First-principles data

Task: estimate the PBEsol + a Boltzmann-Landauer line model result for a polycrystalline bcc W interconnect line with a 1 nm nonconducting liner (trench twice as deep as wide, 295 K, diffuse walls, grain length three times the conductor's width) (remark: not checked against measurements; some of the line model's inputs missed their lab checks).
Answer: resistance per unit length for a 12 nm wide trench 662 Ω/μm